Simulation summary

TiAl$_{2}$GaO$_{6}$ in R3; GGA-PBEsol; atomic volume: 9 Å^3/atom
GaBi, (110)-oriented slab, approximately 9 Å thick, with P on the outermost Bi sites; GGA-PBEsol; work function Φ: 4.8 eV
ε-Ag$_{3}$Sn in Pmmn, (0 0 1) facet, thickness t = 5.3 Å; optB88-vdW; density of electronic states g(E) within roughly 0.2 eV on either side of the Fermi level: 0.361 states/eV per atom
ZnAl$_{2}$ in Immm, substitutional Ga on the Al site (Ga$_\text{Al}$), substituted fraction x = 1/18; GGA-PBEsol (remark: doubtful); energy of substitution: 0.0 eV
ReW$_{2}$MoO$_{12}$ in P4mm; r²SCAN (remark: doubtful: it includes the strain energy of another functional's geometry); mixing enthalpy with respect to P4mm W$_{3}$MoO$_{12}$ and P4mm Re$_{3}$MoO$_{12}$: 12.09 meV/atom
Ti3Ta3Al2C4 in P-3m1, neutral C vacancy (site 1 of 2), 48-atom cell, from the pure elements; GGA-PBE (remark: doubtful: it includes the strain energy of another functional's geometry); E$_{form}$: 2.6 eV
CdZrCSe in P3m1, (11$\bar{2}$0) facet, thickness t = 8.0 Å; PBE0@PBE; calculated minimum vertical band gap: 2.479 eV
Zr$_{2}$NbCN$_{2}$ in Imm2, (0 1 0) facet, thickness t = 9.0 Å; LDA; work function Φ: 3.1 eV
ordered WS$_{0.5}$SeTe$_{0.5}$ in Cm, freestanding sheet, layer number N = 1; PET-OMat-S (machine-learned potential) (remark: doubtful: it includes the strain energy of another functional's geometry); E$_{f}$: -0.5 eV atom⁻¹
PbGeO4 in Pmn21, neutral Ge-on-Pb antisite, 24-atom cell, from the pure elements; LDA; E$_{form}$: -2.5 eV
CaBe2Ge2 in P4/nmm, (100) surface, 10.1 Å film; GGA-PBE; surface formation energy: 0.9 J/m^2
ice VIII (H$_{2}$O) in I4$_{1}$/amd, substitutional N on the O site (N$_\text{O}$), N doping level: 6.25%; vdW-DF-C09; total magnetization of the cell: 1 μ_B; highest spin moment of any atom: 0.390 μ_B
MnVO$_{4}$ in Cmmm, (1 0 0) facet, thickness t = 12.6 Å; GGA-PBEsol; density of electronic states g(E) within roughly 0.2 eV on either side of the Fermi level: 0.483 states/eV per atom; DOS spin polarization near E$_{F}$: -35.91 %; highest spin moment of any atom: 2.588 μ_B
Sb$_{2}$Se$_{2}$Te in R3m, freestanding sheet, 2-layer slab; LDA; energy of cleavage: 0.4 J/m^2
wurtzite HgS; HSE06; calculated band-gap energy: 0.4 eV [expt.: HgS (hexagonal, P3121): band gap = 2.0 eV (300 K)]
Sc3AlN4 in Pm-3m; PET-OMAD-S (machine-learned potential); atomic volume: 11 Å^3/atom
B$_{5}$P$_{3}$As$_{2}$ in Imm2, substitutional Ge on the P site (Ge$_\text{P}$) (site 2 of 2), substituted fraction x = 1/9; LDA (remark: doubtful: it includes the strain energy of another functional's geometry); energy of substitution: 1.9 eV
NiCuAl in P3m1, (11$\bar{2}$0) facet, thickness t = 8.0 Å; EAM (force field); surface formation energy: 1.5 J/m^2
tiemannite (HgSe), (1 1 0) facet, thickness t = 4.3 Å; PET-MAD-S 1.6+D3(BJ) (machine-learned potential); surface formation energy: 0.3 J/m^2
Ta2NbCN2 in Amm2, (010) surface, 18.5 Å film; r²SCAN; work function Φ: 4.5 eV
AuCl in I4$_{1}$/amd; r²SCAN; calculated band-gap energy: 2.2 eV
PtNi$_{3}$Si$_{4}$ in Pmc2$_{1}$, neutral Ni antisite on the Si site (Ni$_\text{Si}$) (site 3 of 4), 32-atom supercell; r²SCAN; density of electronic states g(E) within roughly 0.4 eV on either side of the Fermi level: 0.334 states/eV per atom
ordered Cd$_{0.5}$Hg$_{0.5}$S$_{0.5}$Se$_{0.5}$ in R3m, neutral Hg vacancy defect (v$_\text{Hg}$), 28-atom supercell; GGA-PBE; mean radial displacement of the defect's first coordination shell (positive outward): -0.232 Å; maximum change in position of a host atom: 0.292 Å
NbS in P$\bar{6}$m2, (11$\bar{2}$0) facet, thickness t = 9.8 Å; optB88-vdW; surface formation energy: 1.5 J/m^2
PtPdGeSi in P2$_{1}$/m; GGA-PBEsol; a: 5.624 Å; unit-cell edge length b: 3.596 Å; c-axis length: 6.093 Å; density: 10.84 g cm⁻³; mean NN distance: 2.447 Å; lattice parameter β (conventional cell): 90.00 °
BiSb$_{3}$Te$_{6}$ in Cm, neutral Te vacancy defect (v$_\text{Te}$) (site 5 of 6), 30-atom supercell; PBE+D3(BJ); mean radial displacement of the defect's first coordination shell (positive outward): -0.147 Å; maximum change in position of a host atom: 0.151 Å
ordered In$_{0.25}$Ga$_{0.5}$Al$_{0.25}$P in Cm, neutral Ga vacancy defect (v$_\text{Ga}$) (site 1 of 2), 32-atom supercell; GGA-PBEsol; mean radial displacement of the defect's first coordination shell (positive outward): -0.193 Å; maximum change in position of a host atom: 0.685 Å
RuSi in R$\bar{3}$m; LDA; density of electronic states g(E) within roughly 0.4 eV on either side of the Fermi level: 0.156 states/eV per atom
Ni$_{3}$Ru$_{5}$Ge$_{2}$Si$_{2}$ in Pm; GGA-PBEsol; atomic volume: 12 Å^3/atom
SrCu$_{2}$Ge$_{2}$ in I4/mmm, (1 0 0) facet, thickness t = 6.3 Å; GGA-PBE (remark: doubtful); density of electronic states g(E) within roughly 0.2 eV on either side of the Fermi level: 0.519 states/eV per atom
CoNiSi2 in P21, (001) surface, 8.8 Å film; r2SCAN+rVV10 (remark: doubtful: it includes the strain energy of another functional's geometry); surface formation energy: 1.7 J/m^2
wurtzite CdO in P63mc, (10-10) surface, 6.3 Å film; PBE+D3(BJ) (remark: doubtful: it includes the strain energy of another functional's geometry); surface formation energy: 1.0 J/m^2 [expt.: CdO (Fm-3m): mean surface energy = 0.5 J/m² (rough surface enthalpy from heat of dissolution of powder, heat of solution calorimetry)]